{"formula": "BiSbTe3", "sg": "Cm", "xc": "PBE+D3(BJ)", "cell volume per atom [A^3/atom]": 33}
{"formula": "HfMoN2", "sg": "P-6m2", "case": "(11-20) surface, 8.9 Å film", "xc": "BLYP", "density of states N(E) averaged over approximately E_F ± 0.2 eV [states/eV per atom]": 0.635}